First-principles data

rhombohedral ordered CaI0.5Br1.5 (R-3m, rhombohedral) by r2SCAN+rVV10 shifted to the HSE06 gap => refractive index at long wavelengths 1.80, electronic permittivity 3.25, refractive index at 589 nm 1.84, birefringence at long wavelengths 0.019, birefringence at 589 nm 0.021, Abbe number 32
triclinic C14H11EuN2O11 (P-1, triclinic) by r2SCAN+rVV10 shifted to the HSE06 gap => refractive index at long wavelengths 1.74, electronic permittivity 3.04, refractive index at 589 nm 1.79, birefringence at long wavelengths 0.363, birefringence at 589 nm 0.406, Abbe number 18
orthorhombic Tl2TiS4 (Pbca, orthorhombic) by r2SCAN+rVV10 shifted to the HSE06 gap => refractive index at long wavelengths 2.95, electronic permittivity 8.68, refractive index at 589 nm 3.81, birefringence at long wavelengths 0.188, birefringence at 589 nm 0.995, onset of direct absorption at 1 per μm 2.05 eV
LaAgPoS (R-3m) by r2SCAN shifted to the HSE06 gap+SOC => refractive index at long wavelengths 3.04, electronic permittivity 9.23, refractive index at 589 nm 3.83, birefringence at long wavelengths 0.035, birefringence at 589 nm 0.265, onset of direct absorption at 1 per μm 1.57 eV
trigonal RbNaGe2As2 (P3m1, trigonal) by r2SCAN+rVV10 shifted to the HSE06 gap => refractive index at long wavelengths 3.16, electronic permittivity 10.0, refractive index at 589 nm 3.88, birefringence at long wavelengths 0.334, birefringence at 589 nm 1.136, onset of direct absorption at 1 per μm 1.12 eV
monoclinic TlFeCrF6 (Cc, monoclinic) by r2SCAN+U shifted to the HSE06 gap => refractive index at long wavelengths 1.60, electronic permittivity 2.55, refractive index at 589 nm 1.62, birefringence at long wavelengths 0.007, birefringence at 589 nm 0.008, Abbe number 37
LaSb3S6 (P21/m) by r2SCAN+rVV10 shifted to the HSE06 gap => refractive index at long wavelengths 2.98, electronic permittivity 8.91, refractive index at 589 nm 3.43, birefringence at long wavelengths 0.308, birefringence at 589 nm 0.509, onset of direct absorption at 1 per μm 1.98 eV
orthorhombic Ti2I2BrCl (Pmn21, orthorhombic) by r2SCAN+U+rVV10 shifted to the HSE06 gap => refractive index at long wavelengths 2.04, electronic permittivity 4.17, refractive index at 589 nm 2.13, birefringence at long wavelengths 0.092, birefringence at 589 nm 0.154, onset of direct absorption at 1 per μm 2.64 eV